First-principles data

Q: What does r2SCAN+rVV10 give for the reaction In-O + NH3 → In-NH2 + H-O of one molecule with one In-O bond in In2O3 with an amorphous structure (at one 2.15 Å bond picked as typical, with the attacked In bonded to 5 O, and the leaving O to 4 In at angles of 99°, 102° and 107° to the bond, with the molecule beside it, before it reacts) (remark: a learned potential made the glass; other bonds change too)?
A: The partial charge of the attacked indium from Bader analysis is 1.90 e, the leaving O Bader charge is -1.27 e, the Bader charge of the nitrogen from the molecule is -1.36 e and the Bader effective charge of the H atom that undergoes transfer is 0.56 e.